According to DD-PBE0 on HSE06 geometries, the Ta_Hf defect in ferroelectric orthorhombic HfO2 (charge -1, spin 1, about C1 symmetry, nucleus: Hf with 7 O at 2.05 to 2.26 Å, 3.51 Å from the atom with the most spin) (remark: hardly checked against measurements for such a metal; the electron may be partly the host's own; the isotropic part lacks core polarization) has a Hf-177 isotropic HFCC of 5.66 MHz and a ¹⁷⁷Hf dipolar HFC A_dip (A∥ = A_iso + 2A_dip) of 0.22 MHz.